r²SCAN predicts that SrCa2Al6C6 (#164) has a formation energy of -0.3 eV/atom.
r²SCAN predicts that SrLa2Al3O9 (#164) has a formation energy of -3.4 eV/atom.
r²SCAN predicts that Li2CaGeO4 (I-42m) has a formation energy of -2.5 eV/atom.
r²SCAN predicts that Sr2Ac4O5S3 (#166) has a formation energy of -3.2 eV/atom.
r²SCAN+rVV10 gives CdAl3SnAs5 (#4) a formation energy of -0.4 eV/atom.
r²SCAN+rVV10 gives Mg2SnS4 (Pnma) a formation energy of -1.2 eV/atom.
r²SCAN predicts that FeMoN2 (P63/mmc) has a formation energy of -0.4 eV/atom.
r²SCAN predicts that NiHf3S6 (I41/amd) has a formation energy of -1.6 eV/atom.
r²SCAN predicts that Rb2Lu2Ti3O10 (#61) has a formation energy of -3.3 eV/atom.
r²SCAN predicts that Na2Mg2NiGa4Al18Ti2O41 (#8) has a formation energy of -3.0 eV/atom.
r²SCAN gives MgSO4 (#141) a formation energy of -2.0 eV/atom. When MgSO4 (orthorhombic) is measured, the formation enthalpy is -1278.2 kJ/mol (298 K).
GGA-PBEsol predicts that LiMgCu4 (#216) has a formation energy of -0.1 eV/atom.
r²SCAN+rVV10 gives LiBa2ScSi2 (Ibam) a formation energy of -0.6 eV/atom.
HSE gives Ac2Zr2O7 (#4) a formation energy of -3.6 eV/atom.
r²SCAN gives Li3Zn4NbS8 (#81) a formation energy of -1.1 eV/atom.
r²SCAN gives CuHgPS4 (#33) a formation energy of -0.3 eV/atom.
r²SCAN gives W2NiPt3 (Cm) a formation energy of -0.3 eV/atom.
r²SCAN+rVV10 gives Cd3Se2S (Immm) a formation energy of -0.7 eV/atom.
r²SCAN predicts that Ba2GeSe3 (#144) has a formation energy of -1.6 eV/atom.
GGA-PBEsol gives NiPbBi2 (#62) a formation energy of -0.1 eV/atom.
GGA-PBEsol predicts that RbNaHo2O4 (#187) has a formation energy of -2.8 eV/atom.
r²SCAN predicts that Hf4Ta2TlPbB8 (#25) has a formation energy of -0.8 eV/atom.
r²SCAN gives Pt2ZnAl (#139) a formation energy of -0.9 eV/atom.
vdW-DF3-opt2 predicts that W7Te2S12 (#8) has a formation energy of -0.8 eV/atom.
HSE gives HgTiO3 (R3c) a formation energy of -1.9 eV/atom.
r²SCAN predicts that Nb11Pd9Te4 (#12) has a formation energy of -0.3 eV/atom.
r²SCAN gives BaSrZr2Nb2Ge2O2 (#129) a formation energy of -1.5 eV/atom.
r²SCAN+rVV10 predicts that Ca5Sn2As6 (Pbam) has a formation energy of -1.0 eV/atom.
r²SCAN gives SrAg35 (#187) a formation energy of 0.0 eV/atom.
r²SCAN predicts that Ca24Mg7PtO32 (#69) has a formation energy of -3.0 eV/atom.
r²SCAN predicts that Co2IrPt2 (I4/mmm) has a formation energy of 0.0 eV/atom.
optB86b-vdW gives CsTi2Ta2Ru7Sb6 (#119) a formation energy of -0.3 eV/atom.